Calculated properties

r2SCAN+D3(BJ) gives Ca2MgSnN in P4/mmm (remark: doubtful) a DOS within ~0.2 eV of EF of 0.348 states/eV per atom.